Simulation summary

formula, space group, system, theory, result
Ni2GaBi, Pmc21, +1.2% uniaxial strain along [001], DFT (PBEsol), maximum first-shell bond length around bismuth 2.676 Å; mean ε_trans -0.534 %
elemental bismuth-IV, -, -0.5% isotropic strain within the (001) plane, DFT (PBE), maximum first-shell bond length around bismuth 3.774 Å; out-of-plane strain normal to (001) 0.401 %